* Li2SiSeS2 (space group Cc, monoclinic): SevenNet-l3i5 (machine-learned potential) transverse speed of sound in a polycrystal 2.362 km/s, elastic Debye temperature 282.6 K
* La4S4TeSe (space group C2/m): PET-OMAD-S (machine-learned potential) transverse speed of sound in a polycrystal 1.669 km/s, elastic Debye temperature 172.9 K
* ordered Rb2PdSe1.5S0.5 (space group Cm, monoclinic): PBEsol transverse speed of sound in a polycrystal 1.734 km/s, elastic Debye temperature 190.0 K
* Cs6H4IBr (space group C2/m): MACE-MPA-0 (machine-learned potential) transverse speed of sound in a polycrystal 1.335 km/s, elastic Debye temperature 130.8 K
* K2ThSnSeS3 (space group Pm, monoclinic): PBEsol transverse speed of sound in a polycrystal 2.213 km/s, elastic Debye temperature 241.0 K
* yttrium manganese nickel germanide Y2Mn3NiGe4 (space group C222, orthorhombic): PET-OMat-S (machine-learned potential) transverse speed of sound in a polycrystal 2.773 km/s, elastic Debye temperature 359.2 K
* NaLiAg2HfS4 (space group P-42m, tetragonal): PBEsol transverse speed of sound in a polycrystal 1.659 km/s, elastic Debye temperature 192.2 K
* Ba4MgZn3Al2 (space group Cm): PET-OMat-S (machine-learned potential) transverse speed of sound in a polycrystal 1.638 km/s, elastic Debye temperature 171.5 K